First-principles data

DFT (r2SCAN) gives O at the Σ11 (113)[1-10] symmetric tilt grain boundary in bcc Mo (site of lowest segregation energy, one solute atom per 0.99 nm²) a shortest O-Mo distance from the solute of 2.06 Å, a Bader charge of the O solute of -1.24 e and a Voronoi volume of the O solute of 12.3 Å³.
DFT (r2SCAN) predicts that O at the Mo(110)/TiN(001) coincidence interface (ground-state solute site, one solute per 0.84 nm² of interface, lattice-matched at 12:10 surface cells with a 26.2° twist, TiN strained by -1.9% and -4.1%) (remark: an idealized interface, with no sites tried inside the TiN) has a shortest O-Mo distance from the solute of 2.08 Å, a shortest O-Ti distance from the solute of 2.10 Å, a shortest O-N distance from the solute of 2.73 Å, a Bader charge of the O solute of -1.28 e and a Voronoi volume of the O solute of 11.2 Å³.